Computed values

process HfCl3(OSiH3)(g) + e⁻ → HfCl3(g) + SiH3O⁺(g, rearranged) + 2e⁻
functional: ωB97M-V//ωB97X-D3(BJ)
remark: not checked against measurements
reaction threshold energy from thermochemistry at 0 K: 12.21 eV

alpha-quartz SiO2 (P3221), As on Si's site next to interstitial H, net spin 1 μB at charge +1 and 0 μB at charge 0, in a metastable form at charge 0
functional: DFT (r2SCAN)
remark: one charge is never the lowest (negative U); such barriers missed their lab check, and real ones can be far lower
classical electron capture barrier at charge +1 from the configuration coordinate diagram: 2.12 eV
Marcus-theory energy barrier to electron capture, initial charge +1: 2.32 eV
classical thermal barrier for hole capture from the 1D configuration-coordinate model, starting charge state 0: 0.00 eV
Marcus activation energy for hole capture by the defect in charge state 0: 0.00 eV

clean Co(0001) surface, F atom (bonded to 3 Co of the surface; one of 2 alike) of reacted F2 (split into 2 × F (on Co)), coverage 1.19 per nm²
functional: PBEsol ΔSCF on r2SCAN+rVV10 geometries
remark: its lab check passed, but had no case like this; other products may be lower
Fermi-referenced F 1s XPS binding energy calibrated to a single measured peak: 683.86 eV

amorphous phase of InGaZnO4 (3 K/ps quench), O atom (of a hydroxyl; neighbours Zn at 2.13 Å (which has 4 O), In at 2.20 Å (6 O), In at 2.20 Å (5 O); H at 0.980 Å; 0.98 Å from the defect) at an O vacancy holding two H (charge +2; as one H on metal and a hydroxyl; the missing O was bonded to 2 In and 1 Ga; nearest metals Ga at 1.9 Å, In at 2.0 Å, In at 2.3 Å, Ga at 3.3 Å and Zn at 3.6 Å)
functional: LAK on r2SCAN geometries
remark: such values missed their lab check; a learned potential made the glass
¹⁷O quadrupolar coupling constant C_Q: -5.84 MHz
electric field gradient asymmetry parameter: 0.40

individual N atom on an unsupported graphene layer without defects
functional: RPBE-D3(0) on r2SCAN+rVV10 geometries
remark: r2SCAN+rVV10 missed the one such barrier measured; bonds of the sheet break open; the atom probably desorbs more easily than it passes; partly strain, at r2SCAN+rVV10's lattice constant
penetration barrier through the sheet from the landing site: 4.21 eV

attack by OH⁻(aq) on the SiON model cluster Si(OSiH3)(NH2)2-NHSiH3 with rupture of the Si–N bond, 3 further explicit waters, etchant at 1 mol/L, associative path
functional: PBE0-D3(BJ)/SMD//B3LYP-D4
remark: this method missed its lab check; in ωB97M-V/SMD it lies below a neighboring minimum, so is no barrier from that side
ΔG(TS3, Si–N cleavage) vs. separated reactants at 25 °C: 51.4 kJ/mol

amorphous Ga2O3, O atom (bonded to 3 Ga; 3.52 Å from the defect) at an O vacancy (charge +2; the missing O was bonded to 3 Ga; nearest metals Ga at 2.3 Å, Ga at 2.4 Å, Ga at 2.7 Å, Ga at 3.0 Å and Ga at 3.3 Å)
functional: LAK on r2SCAN geometries
remark: such values missed their lab check; a learned potential made the glass
¹⁷O quadrupolar coupling constant C_Q: 4.43 MHz

Mo (Im-3m), freestanding [100]-oriented nanowire, 0.75 nm in diameter,, 9 atoms per repeat
functional: DFT (r2SCAN)
remark: this method missed its lab check on elements' work functions; magnetic here, unlike the bulk, perhaps spuriously
workfunction ϕ: 3.95 eV

Ti + Zr system (two neutral atoms in free space), lowest electronic state found, positive if the Zr end is positive
functional: scalar-relativistic r2SCAN
dipole moment function μ(R) at R = 0.25 Å: 1.87 D
dipole moment function μ(R) at R = 0.3 Å: 1.20 D
dipole moment function μ(R) at R = 0.35 Å: 0.93 D
dipole moment function μ(R) at R = 0.4 Å: -0.11 D
dipole moment function μ(R) at R = 0.45 Å: -0.92 D
dipole moment function μ(R) at R = 0.5 Å: 1.65 D

AlN(10-10) passivated with one NH2 group on every outermost Al and one H atom on every outermost N, band of the Al-N stretch of NH2 bonded to Al (mixed with the motion of the slab's own bonds; one mode per cell) at the reacting site after the step N-H* + SiMe3(NMe2) → N-SiMe3* + HNMe2, 0.9 nm² cell
functional: DFT (PBEsol)
remark: the product may have lower forms
harmonic frequency: 707 cm⁻¹

AlEt3 adsorbed on a free monolayer of MoS2, with one top S in 16 missing, coverage 0.72 per nm², intact
functional: r2SCAN+rVV10
distortion energy of the surface on adsorption: 0.00 eV
adsorbate strain energy (distortion/interaction analysis): 0.15 eV
interaction energy of the strained adsorbate and surface in the distortion/interaction analysis: -0.97 eV
nonlocal vdW term of the adsorption energy: -0.55 eV

clean (110) surface of RuAl, Al atom (in C2H6Al; bonded to 2 C, and to 2 Ru of the surface) of reacted AlHMe2 (split into C2H6Al (on Ru) and H (on Ru)), coverage 1.00 per nm²
functional: PBEsol ΔSCF on r2SCAN+rVV10 geometries
remark: its lab check passed, but had no case like this; other products may be lower
ΔEB(Al 2p3/2) relative to the substrate line: 0.99 eV